Within r2SCAN meta-GGA, tetragonal SnGa2BeP4 (P-42m) is found to have a magnetization M of 0.00 μB/atom.
Fm-3m NaI(100) grown on Pmn2_1 Cu3PSe4(010) was studied in r2SCAN+rVV10 with HSE06 band edges, where its VBM of NaI relative to Cu3PSe4 equals -1.31 eV and its CBM of NaI relative to Cu3PSe4 equals 2.08 eV.
the InIr/a-Al2O3 interface was studied in r2SCAN meta-GGA (remark: a learned potential made the glass), where its separated-electrode WF equals 4.16 eV and its unrelaxed interfacial separation energy per unit area equals 0.750 J/m².
Within r2SCAN+rVV10 with HSE06 band edges, an I4/mcm Pt3Ge(112)/Pnma MoO3(100) stack (remark: this method failed a lab check: a barrier's change between two metals on one substrate) is found to have an electron barrier height of 0.260 eV and a hole barrier height of 2.94 eV.
Within r2SCAN+rVV10, P63/mmc MoS2(0001) on R-3m Bi2GeTe4(0001) is found to have a work of separation of 0.265 J/m², a d_min (film–substrate) of 3.47 angstrom and a dipole-induced potential shift at the interface of 0.130 eV.
P63/mmc Mg(10-10) on Pnma FeB(001) was studied in r2SCAN+rVV10, where its work of separation equals 2.64 J/m², its d_min (film–substrate) equals 2.51 angstrom and its contact potential difference (CPD) equals -0.995 eV.
a Fm-3m Pt(111)/P2/c InTaO4(110) stack was studied in r2SCAN+rVV10 with HSE06 band edges (remark: this method failed a lab check: a barrier's change between two metals on one substrate), where its electron barrier height equals 2.45 eV and its hole barrier height equals 2.91 eV.
Within r2SCAN+rVV10 with HSE06 band edges, I-42m Zr3GeO8(001) grown on I4/mmm SrO2(001) is found to have a VBM of Zr3GeO8 relative to SrO2 of -1.76 eV and a CBM of Zr3GeO8 relative to SrO2 of -0.750 eV.